Computed values

* Ag at the Σ7 twist grain boundary on the (111) plane of fcc Cu, one solute atom per 1.16 nm²: RPBE (remark: only its sign in r2SCAN was checked against measurements) Rice-Wang strengthening energy per solute atom (positive = strengthening, negative = embrittling), solute in its most stable site on either fracture surface -0.37 eV
* Cu(acac)2 adsorbed on Al-terminated θ-CuAl2(001) precovered with 1.6 acac per nm², 1.83 nm² cell, acac: acetylacetonate: rev-vdW-DF2 (remark: the surface itself rearranges; the layer rearranges into a higher form than its reference, and a lower one may exist; it may split as it lands) net atoms-in-molecules (AIM) charge of the adsorbate -3.53 e, ΔΦ (after minus before adsorption) -0.43 eV, harmonic ν_max of the adsorbate 3093 cm⁻¹
* shorted metal-ferroelectric-metal structure of Pca2_1 Hf0.5Zr0.5O2(001) with Mo(110) as top and bottom electrodes, 8 cation planes thick, ordered alloy, bcc Mo strained to fit the film, abrupt single-domain model, polarization counted from cubic fluorite, with 1/6 O added for each outermost cation at its top interface, polarized toward the top interface, planes counted from the interface that the polarization points away from: r2SCAN+rVV10 (remark: not checked against measurements) layer-resolved density of states at EF for cation layer 7 0.0077 per eV per cation, layer-resolved density of states at EF for cation layer 8 0.15 per eV per cation
* α-quartz SiO2 [P3221], Al on Si's site next to Al on Si's site, charge -1, spin 1/2, about C1 symmetry, nucleus: Si with 4 O at 1.58 to 1.63 Å, 3.59 Å from the atom with the most spin: HSE (remark: the isotropic part lacks core polarization) eigenvalue of A(²⁹Si) closest to zero 1.37 MHz, median-magnitude eigenvalue of A(²⁹Si) 2.45 MHz, silicon-29 hyperfine interaction along the principal axis of strongest coupling 2.62 MHz
* Al-doped zinc-blende Ga0.75Sc0.25N (16.7% of cations replaced), stress-free, one quasi-random Ga28Sc12Al8N48 cell: GGA-PBEsol unit-cell edge length a 4.565 Å
* gas-phase dissociative electron attachment e⁻ + HfCl3(OPh) → HfCl3 + OPh⁻: PBE0-D3(BJ)//ωB97X-D3(BJ) (remark: not checked against measurements) thermodynamic threshold (T = 0 K) 2.32 eV
* Si2 adsorbed on the Rh (111) facet: RPBE//rev-vdW-DF2 (remark: the same calculation in rev-vdW-DF2 missed its lab check; an adsorbate's atoms are at most weakly bonded to each other; some starts fell apart, so it may be short-lived) energy of formation from SiH4(g) and H2(g) -2.07 eV
* O⁻ formation from gaseous HNO3 by electron-induced ion-pair dissociation, leaving HONO⁺, parent molecule: nitric acid: ωB97M-V//ωB97X-D3(BJ) (remark: not checked against measurements) thermodynamic threshold (T = 0 K) 12.49 eV
* uncovered (110) face of molybdenum, surface Mo atom (bonded to 10 Mo, and to 2 C of the adsorbate; level with the adsorbate-free surface's top heavy atom) beside the adsorbed product of the step W(CO)6 → W(CO)5* + CO*, coverage 0.89 per nm²: RPBE ΔSCF on r2SCAN+rVV10 geometries (remark: its lab check passed, but had no case like this; the product may have lower forms) Mo 3d5/2 core-level binding energy (CLBE, Fermi-level reference, aligned to one measured peak) 227.58 eV, EB(Mo 3d5/2) − EB(substrate Mo 3d5/2) -0.32 eV
* a-WO3 with 4.1 OH/nm² (W native oxide model), reaction C3H9OSi* + H2 → C3H10OSi + H* at a full inhibitor layer of (dimethylamino)trimethylsilane (bound by SiMe3(NMe2) + H* → SiC3H9* + C2H7N; 2.7 per nm²), 1.46 nm² cell, gas at 10 Pa: transition-state theory on optB88-vdW//r2SCAN+rVV10 (remark: r2SCAN+rVV10 missed its lab check on layers' densities and losses; one patch of a glass that a learned potential made; the loss may only thin the layer; with estimated vibrations) log10(net TOF / s⁻¹) at 150 °C, without competing reactions -25.3, log10(net TOF / s⁻¹) at 250 °C, without competing reactions -20.1, log10(net TOF / s⁻¹) at 350 °C, without competing reactions -16.5, log10(net TOF / s⁻¹) at 450 °C, without competing reactions -13.9
* hydrogen interstitial defect in amorphous In-Ga-Zn oxide of metal composition In:Ga:Zn = 5:1:3, 168-atom sample no. 1, Fermi level at the conduction band minimum, against ½H2: r²SCAN (remark: a learned potential made the glass; the activation energy is too high, to judge by measurements) formation energy of the most stable site plus percolation barrier for migration, charge +1 -0.29 eV
* amorphous Si40O70 (SiOₓ, x = 1.75), one H2O molecule, at one cell's lowest site, centred 2.71 Å from the nearest atom of the undisturbed glass, closest contact H to O 1.90 Å, at rest: r2SCAN+rVV10 (remark: the glass is a bond-switching model) ω_harm of the guest (highest mode, fixed host) 3740 cm⁻¹, harmonic wavenumber ν̃ of the 2nd highest guest mode in a rigid glass matrix 3670 cm⁻¹, 3rd highest harmonic frequency of the guest (host atoms fixed) 1630 cm⁻¹, 4th highest harmonic frequency from the guest-only partial Hessian 580 cm⁻¹, 5th highest harmonic frequency from the guest-only partial Hessian 460 cm⁻¹, 6th highest harmonic frequency from the guest-only partial Hessian 280 cm⁻¹
* an extra La atom in amorphous Ga2O3, charge +1, mean over cells' lowest sites: r²SCAN (remark: this method missed its lab check; a learned potential made the glass) shortest La–X distance (X = any atom) 2.29 Å
* the reaction NbCl2* + H* → NbCl* + HCl* on Si-terminated NbSi2(10-12): r2SCAN+rVV10//rev-vdW-DF2 (remark: the same calculation in rev-vdW-DF2 missed its lab check; the surface itself rearranges) activation barrier with respect to the separately adsorbed reactants 1.66 eV
* tetragonal (P42/nmc) ZrO2 with Ce on 3.12% of the cation sites, stress-free, one quasi-random Zr31CeO64 cell: DFT-LDA (remark: not checked against measurements) average high-frequency dielectric constant ε∞ 5.68
* the reaction W(CH3C(CH2)(CH3)N)((CH3)3CN)* → W((CH3)3CN)* + CH3C(CH2)(CH3)N* on W(110): r2SCAN+rVV10//rev-vdW-DF2 (remark: the same calculation in rev-vdW-DF2 missed its lab check; a ligand is bound by another atom than usual) activation energy (Ea) relative to the adsorbed reactant state 1.01 eV